Computed values

HSE06 run on RbZnBi (space group P4/nmm) finished: calculated VBM–CBM gap = 0.00 eV
r2SCAN run on MgCd2Zn2O5 (space group P1), biaxially strained by -1% in the (001) plane finished: lattice parameter a = 3.313 Å, lattice parameter b = 4.740 Å, c-axis length = 9.004 Å, ρ = 5.697 g/cm3, average distance from each atom to its closest neighbor = 2.008 Å, shortest Zn–neighbor distance in the first coordination shell = 1.951 Å
SevenNet-0 (machine-learned potential) run on Tl2Ni3Se4 (space group Fmmm), +3.6% shear strain between [010] and [100] (remark: doubtful: it relaxed to a cell whose proportions differ from the given one's by over 8%) finished: elastic strain energy = 0.258 meV per atom, shear component of the stress tensor = 0.107 GPa
PBEsol run on La2Ru2SnSi (space group P4mm) finished: average DOS within approximately ±0.2 eV of the Fermi level = 0.810 states/eV per atom
optB88-vdW run on Co2NiAgAl4 (space group Pmm2) finished: average DOS within approximately ±0.2 eV of the Fermi level = 0.452 states/eV per atom, largest atomic spin magnetic moment = 0.000 μB
PBEsol run on theta-TaN (space group P-6m2) finished: enthalpy of formation = -1.36 eV per atom [measured: TaN (phase not stated): formation enthalpy -58.2 kcal/mol (298 K)]
PBEsol run on TiMo4Co (space group C2/m) finished: average DOS within approximately ±0.2 eV of the Fermi level = 0.957 states/eV per atom, spin polarization ratio near the Fermi energy = 5.28 %, largest atomic spin magnetic moment = 1.239 μB
PBEsol run on Y4FeZn3 (space group P4/mmm) finished: enthalpy of formation = -0.22 eV per atom
revTPSS run on Ta2MoOs (space group Fm-3m) finished: average DOS within approximately ±0.2 eV of the Fermi level = 0.265 states/eV per atom, average Fermi velocity = 5.072 10⁵ m/s
r2SCAN run on Rh7Al (space group Fm-3m) finished: Hill-averaged Poisson ratio = 0.267, polycrystalline longitudinal sound velocity = 6.373 km/s, shear sound speed (polycrystalline) = 3.593 km/s, θ_D from elastic constants = 497.4 K
HSE06 run on Pd6AuCu2Sn3 (space group Pmmm), biaxially strained by -2.25% in the (010) plane finished: average DOS within approximately ±0.4 eV of the Fermi level = 0.373 states/eV per atom, elastic strain energy = 7.172 meV per atom, average in-plane stress (σ_xx + σ_yy)/2 (tensile > 0) = -3.321 GPa
PBEsol run on Sr4MgO5 (space group I4/mmm) finished: reciprocal of the direction-averaged inverse hole effective mass = 0.944 mₑ
r2SCAN+rVV10 run on NiO (space group I4/m) finished: average DOS within approximately ±0.2 eV of the Fermi level = 0.495 states/eV per atom
vdW-DF2 run on Hf4Se5S3 (space group Pm) finished: shear modulus (VRH average) = 15.65 GPa, E_VRH = 39.86 GPa, Hill-averaged Poisson ratio = 0.274
LDA run on C18H12P4 (space group P-1), at a pressure of 1 GPa finished: reciprocal of the direction-averaged inverse hole effective mass = 1.024 mₑ
HSE06 run on AlB2-type TiB2 finished: average DOS within approximately ±0.2 eV of the Fermi level = 0.116 states/eV per atom